DFT results

Formula; Space group; Theory; Result
Pb4ZrTi3O12 (PZT 25/75); I4mm; r²SCAN; "per-atom electron population of the occupied Pb(6s) states 1.8; lead 6s band centre (filled states only, valence band top at zero) -5.62 eV; per-atom electron population of the occupied Pb(6p) states 0.9; lead 6p band centre (filled states only, valence band top at zero) -3.43 eV; per-atom electron population of the occupied Zr(4d) states 1.8; zirconium 4d band centre (filled states only, valence band top at zero) -3.79 eV"
LiCuO; I4/mmm; r²SCAN; "per-atom electron population of the occupied Cu(3d) states 9.6; copper 3d band centre (filled states only, valence band top at zero) -2.05 eV; per-atom electron population of the occupied O(2p) states 5.3; oxygen 2p band centre (filled states only, valence band top at zero) -4.49 eV"
RbCaCoH6; F-43m; r²SCAN; "per-atom electron population of the occupied Rb(4p) states 6.0; rubidium 4p band centre (filled states only, valence band top at zero) -9.52 eV; per-atom electron population of the occupied Co(3d) states 8.0; cobalt 3d band centre (filled states only, valence band top at zero) -0.61 eV; per-atom electron population of the occupied H(1s) states 1.4; hydrogen 1s band centre (filled states only, valence band top at zero) -2.41 eV"
Ba2Pt3Ge5; Ibam; r²SCAN; "per-atom electron population of the occupied Ba(5p) states 6.0; centre of gravity of the occupied Ba 5p states with respect to the Fermi energy -13.23 eV; per-atom electron population of the occupied Pt(5d) states 9.0; centre of gravity of the occupied Pt 5d states with respect to the Fermi energy -3.58 eV; per-atom electron population of the occupied Ge(4s) states 1.6; centre of gravity of the occupied Ge 4s states with respect to the Fermi energy -8.50 eV"
RbK3Pt2As2; Pm; r2SCAN+rVV10; "per-atom electron population of the occupied As(4s) states 1.7; centre of gravity of the occupied As 4s states with respect to the Fermi energy -10.51 eV; per-atom electron population of the occupied As(4p) states 4.2; centre of gravity of the occupied As 4p states with respect to the Fermi energy -2.26 eV"
Ti3TaSn2; Cmmm; r²SCAN; "per-atom electron population of the occupied Sn(5p) states 3.1; centre of gravity of the occupied Sn 5p states with respect to the Fermi energy -3.30 eV"
Sc2Mn3Ge; Ama2; r²SCAN; "per-atom electron population of the occupied Ge(4p) states 3.6; centre of gravity of the occupied Ge 4p states with respect to the Fermi energy -3.36 eV"
YTh2B6C3; P6/mmm; r²SCAN; "per-atom electron population of the occupied B(2p) states 2.3; centre of gravity of the occupied B 2p states with respect to the Fermi energy -4.71 eV; per-atom electron population of the occupied C(2p) states 3.2; centre of gravity of the occupied C 2p states with respect to the Fermi energy -4.98 eV"